Relaxed structures from a DFT study of the aqueous equilibrium [Fe(NH3)5(H2O)]²⁺ + NH3 ⇌ [Fe(NH3)6]²⁺ + H2O

They can include metastable forms and fragments. Learned potentials proposed many of the starting structures.

A dissolved species with 12 outer waters (1 Fe, 42 H, 6 N and 12 O atoms, charge +2, singlet), relaxed in B3LYP-D4 in a continuum of water:
61
pbc="F F F"
Fe -0.904 0.628 -0.049
N 0.316 1.523 1.356
H 0.171 2.533 1.437
H 0.168 1.132 2.288
H 1.309 1.395 1.154
N -2.287 0.235 1.433
H -2.913 -0.538 1.195
H -1.822 -0.035 2.305
H -2.886 1.032 1.659
N 0.016 -1.18 0.319
H 0.176 -1.699 -0.545
H 0.93 -1.084 0.761
H -0.524 -1.798 0.927
N -1.841 2.418 -0.47
H -2.852 2.378 -0.32
H -1.501 3.203 0.093
H -1.718 2.701 -1.445
N -2.123 -0.318 -1.42
H -2.91 0.255 -1.733
H -2.529 -1.168 -1.018
H -1.631 -0.606 -2.269
N 0.488 1.051 -1.51
H 1.286 0.411 -1.515
H 0.093 1.007 -2.452
H 0.875 1.995 -1.41
O -1.282 -3.94 -1.482
H -1.809 -4.518 -2.053
H -1.932 -3.528 -0.86
O -1.714 -2.992 2.703
H -1.202 -2.225 3.066
H -1.103 -3.743 2.733
O -0.748 -0.646 -4.647
H -1.717 -0.619 -4.631
H -0.479 0.285 -4.593
O -0.357 -0.809 3.647
H -0.385 -0.734 4.612
H 0.606 -0.851 3.417
O 1.667 3.873 -0.849
H 2.084 4.524 -1.431
H 2.414 3.437 -0.362
O 2.72 -1.322 -1.717
H 1.9 -1.718 -2.114
H 3.271 -1.054 -2.467
O 0.522 -2.396 -2.864
H -0.165 -2.916 -2.383
H 0.035 -1.77 -3.442
O 3.39 -0.126 0.624
H 4.307 -0.426 0.715
H 3.073 -0.549 -0.215
O 3.648 2.619 0.529
H 3.536 1.638 0.547
H 3.618 2.89 1.459
O -0.222 4.729 0.941
H 0.507 4.501 0.314
H 0.215 5.15 1.695
O 2.307 -0.899 3.052
H 2.658 -0.643 2.166
H 2.676 -1.778 3.223
O -3.017 -2.778 0.311
H -2.568 -2.861 1.19
H -3.843 -3.277 0.397
